Simulation summary

hexagonal C6N6O3 in P63/m, at 4 GPa; r²SCAN+D3(BJ) (remark: without LO-TO splitting); highest Γ-point phonon frequency: 2285 cm-1
monoclinic GaPS2Se2 in C2, on the lattice of InPS2Se2; r²SCAN+D3(BJ); calculated energy gap: 2.28 eV
HfZr2 in P6/mmm, -1% biaxial strain in the (0001) plane; r²SCAN (remark: without LO-TO splitting); highest Γ-point phonon frequency: 166 cm-1
rhombohedral K4CdAs2 in R-3m, at 6 GPa; LAK; electron band mass: 0.29 m₀